Formula, Symmetry, System, Theory, Largest screened d-shell local moment in the paramagnetic phase [Bohr magnetons], Largest equal-time local magnetic moment of any d shell [Bohr magnetons], Ratio of the quasiparticle effective mass to the band mass
CoRu₅Sn₆, "C2/m, #12", under biaxial strain of -2.4% in the (001) plane, PBEsol+DMFT, 0.894, 1.545, 1.734